r2SCAN and r2SCAN+rVV10 predicts that PdS2 [C2/m] has a total (electronic + ionic) dielectric constant of 18.